First-principles data

According to DFT-PBEsol, a neutral S-on-Te antisite defect (S(Te)) in tetragonal ordered CuS0.5Te0.5 in No. 122 (calculated in a cell of 32 atoms) has a density of states N(E) averaged over approximately EF ± 0.4 eV of 0.706 states/eV per atom.